Simulation summary

Formula	Case	Functional	Remark	Force on the projectile [eV/Å]	Distance from the projectile to the nearest Hf atom [Å]	Depth of the projectile (below the host's highest atom, negative above it) [Å]
bare monoclinic HfO2(-111)	one impact of a neutral 25 eV Kr atom, incident along the normal, aimed at a point 0.1 Å from the highest Hf atom, on a line that passes 1.69 Å from O at the top and 0.10 Å from Hf 0.9 Å below the top, slab at 0 K, at the moment of the greatest force on the projectile	r2SCAN molecular dynamics	one trajectory, not a mean	60.1	1.71	-0.73